Simulation summary

orthorhombic NbRuIrCo (space group Pmmm, #47), biaxial ε∥ = -0.8%, (001) plane; WC; calculated VBM–CBM gap: 0.00 eV
rhombohedral MgAcSiBr (space group R-3m, #166); RS-DDH; calculated VBM–CBM gap: 1.57 eV
orthorhombic Y2ZnIn (space group Amm2, #38); DFT-HSE06; calculated VBM–CBM gap: 0.00 eV
orthorhombic ordered NaCuS0.5Se0.5 (space group Amm2, #38); HISS+SOC; calculated VBM–CBM gap: 2.14 eV